Calculated properties

We ran ωB97M(2)//PBE0-D3(BJ) on the gas-phase reaction GeMe3I → GeMe2I + Me and found that its bond dissociation enthalpy at 298 K is 335.8 kJ/mol.
When the gas-phase reaction SiH3(NEt2) → SiH3 + NEt2 is calculated with PBE0-D3(BJ) (remark: not checked against measurements), the bond dissociation enthalpy at 298 K is 347.7 kJ/mol and the reaction entropy change at 298 K, 1 bar is 165 J/(mol K).
When the gas-phase reaction GaFCl2 → GaCl2 + F is calculated with ωB97M(2)//PBE0-D3(BJ) (remark: not checked against measurements), the bond dissociation enthalpy at 298 K is 506.5 kJ/mol.
When the gas-phase reaction Hf(OMe)3(OiPr) → Hf(OMe)3 + OiPr is calculated with CCSD(T)//PBE0-D3(BJ) (remark: not checked against measurements), the bond dissociation enthalpy at 298 K is 505.9 kJ/mol.
We ran r2SCAN-D4//PBE0-D3(BJ) on the gas-phase reaction Ba(OtBu)2 → Ba(OtBu) + OtBu (remark: not checked against measurements) and found that its bond dissociation enthalpy at 298 K is 377.3 kJ/mol.
When the gas-phase reaction GaH2(OtBu) → GaH(OtBu) + H is calculated with ωB97M-V//PBE0-D3(BJ) (remark: not checked against measurements), the bond dissociation enthalpy at 298 K is 329.8 kJ/mol, the G(products) − G(reactants) at 298 K and 1 bar is 294 kJ/mol, the G(products) − G(reactants) at 500 K and 1 bar is 270 kJ/mol and the G(products) − G(reactants) at 700 K and 1 bar is 245 kJ/mol.
We ran ωB97M(2)//PBE0-D3(BJ) on the gas-phase reaction ReCp(CO)2(py) → ReCp(CO)(py) + CO (py: pyridine) (remark: not checked against measurements; a ground state's spin is unsure) and found that its bond dissociation enthalpy at 298 K is 275.8 kJ/mol.
We ran r2SCAN-D4//PBE0-D3(BJ) on the gas-phase reaction Ti(C5Me5)(OMe)3 → Ti(OMe)3 + C5Me5 (remark: not checked against measurements) and found that its bond dissociation enthalpy at 298 K is 290.2 kJ/mol.
When the gas-phase reaction Li(MeCp) → Li + MeCp is calculated with r2SCAN-D4//PBE0-D3(BJ) (remark: not checked against measurements), the bond dissociation enthalpy at 298 K is 323.6 kJ/mol.
When the gas-phase reaction Co(MeCp)(C4H6) → Co(MeCp) + butadiene (C4H6: butadiene) is calculated with ωB97M(2)//PBE0-D3(BJ) (remark: not checked against measurements; far from the other functionals), the bond dissociation enthalpy at 298 K is 427.5 kJ/mol.
We ran ωB97M(2)//PBE0-D3(BJ) on the gas-phase reaction MoF2(OH)3 → MoF2(OH)2 + OH (remark: not checked against measurements) and found that its bond dissociation enthalpy at 298 K is 348.6 kJ/mol.
We ran r2SCAN-D4//PBE0-D3(BJ) on the gas-phase reaction Si(OH) → Si + OH (remark: not checked against measurements) and found that its bond dissociation enthalpy at 298 K is 485.4 kJ/mol.